Task: estimate the HLE16 result for zinc-blende BeSe.
Answer: calculated band gap 4.10 eV
Experimentally, BeSe (F-43m) has a band gap of 4.0 eV.

Q: What does r2SCAN+SOC give for Fe2Pt [Fm-3m, No. 225]?
A: The calculated band gap is 0.00 eV.

Task: estimate the HSE06 hybrid DFT result for Mo5W [C2/m, No. 12].
Answer: lowest optical phonon at the zone centre (negative if imaginary) 126.3 cm⁻¹

Task: estimate the DFT (PBEsol) result for MoPAs [C2/m, No. 12] (remark: without LO-TO splitting).
Answer: highest zone-center phonon frequency 418 cm⁻¹

Q: What does PET-MAD-S 1.6 (machine-learned potential) give for Pb3HgSeTe3 [Amm2] (remark: without LO-TO splitting)?
A: The highest zone-center phonon frequency is 139 cm⁻¹.

Q: What does r2SCAN meta-GGA give for BaSrAl2Ga2O8 [P-3] (+1% biaxial strain in the (0001) plane, other dimensions held)?
A: The mean distance to the nearest neighbour is 1.917 Å, the shortest distance from O to its first shell of neighbours is 1.743 Å and the longest distance from O to its first shell of neighbours is 1.851 Å.

Q: What does MS-PBEl give for SnAu2 [I4/mcm, No. 140] (remark: doubtful)?
A: The density of states within about 0.2 eV of the Fermi level is 0.314 states/eV per atom.

Q: What does DFT (PBEsol) give for Ca3Zn5S5Se3 [P3m1]?
A: The lowest optical phonon at the zone centre (negative if imaginary) is -27.74 cm⁻¹.

Task: estimate the rMS-RPBEl result for ordered Mg0.25Cd0.25Zn0.5S [I-42m, No. 121] (ε_[110] = -1.5%, uniaxial).
Answer: calculated band gap 2.40 eV

Task: estimate the WC result for Cu4PtNb [F-43m, No. 216] (biaxial ε_∥ = +1.6%, (110) plane).
Answer: density of states within about 0.2 eV of the Fermi level 0.602 states/eV per atom, energy relative to the unstrained cell 7.267 meV/atom and mean in-plane stress, positive in tension 5.539 GPa

Task: estimate the HSE06 hybrid DFT result for PbHf2Ba3O9 [P-3m1, No. 164].
Answer: calculated band gap 4.65 eV

Task: estimate the PET-OMat-S (machine-learned potential) result for CdHgZnTe3 [Cm].
Answer: lowest optical phonon at the zone centre (negative if imaginary) 27.94 cm⁻¹, mean lattice thermal conductivity at 300 K 1.676 W/(m K) and mean lattice thermal conductivity at 300 K with a single isotope of each element 1.685 W/(m K)